Simulation summary

compound & space group & functional & result \\
\hline
ordered PdGa$_{0.25}$Al$_{0.75}$ & R$\bar{3}$m & r2SCAN meta-GGA & bandwidth of hyperbolic dispersion 0.00 eV; avg. Im ε$_{inter}$ for λ from 800 to 2500 nm 1.5 \\
Am1 Cr4 La3 O12 & Pm & HSE06 hybrid DFT & size of the largest magnetic moment inside any americium atomic sphere 5.46 μB; size of the largest magnetic moment inside any chromium atomic sphere 2.41 μB \\